Calculated properties

At the r²SCAN+D3(BJ) level, SrCdAsI in R-3m (on the lattice of SrZnAsI) (remark: without LO-TO splitting) shows a highest phonon wavenumber at q = 0 (without LO–TO splitting) of 202 cm⁻¹.
At the SCAN+rVV10 level, AgInI<sub>4</sub> in I-4, no. 82 shows a m<sub>e</sub>* of 0.41 m₀.